Task: estimate the DFT-PBEsol result for the neutral V_{Al} defect (site 2 of 10) in AgAl5 [No. 156] (48 atoms/cell).
Answer: average DOS within approximately ±0.4 eV of the Fermi level 0.373 states/eV per atom

Task: estimate the DFT-r2SCAN result for Sc4Co15NiAl4 [No. 160].
Answer: average DOS within approximately ±0.4 eV of the Fermi level 0.867 states/eV per atom, electron spin polarization in an energy window around EF -43.90 % and highest spin moment of any atom 1.721 μB